At the r²SCAN level, an O atom (bonded to 2 In and 1 Ga at 1.87 to 2.10 Å) in low-density non-crystalline InGaZnO₄ (mass density 5.53 g/cm³) (defect-free, melt-quenched sample 4) (remark: such values missed their lab check; a learned potential made the glass) shows a ¹⁷O C_Q of 5.36 MHz and an EFG asymmetry parameter η of 0.61.